First-principles data

Compound; Symmetry; System; Functional; Result
Hf3NbAl2C2; P3m1, no. 156; -; MACE-MPA-0 (machine-learned potential); ΔH_f -0.68 eV per atom
Mg2CdZnSe4; I-42m, no. 121; As_Se, 1 in every 16 substituted; r2SCAN meta-GGA; "a-axis length 5.898 Å; unit-cell parameter c 11.95 Å; mean dopant-site bond length (CN = 4) 2.566 Å; relative change in volume per atom 0.145 %"